Calculated properties

* rutile SnO2 (#136), Ga_Sn defect, charge 0, spin 1/2, about C2v symmetry, nucleus: Sn with 6 O at 2.05 to 2.09 Å, 3.72 Å from the atom with the most spin, mean of 2 alike: PBEsol on HSE06 geometries (remark: the isotropic part lacks core polarization) isotropic ¹¹⁹Sn hyperfine coupling constant A_iso 37.8 MHz, anisotropic ¹¹⁹Sn hyperfine coupling constant b (A∥ = a + 2b) -0.26 MHz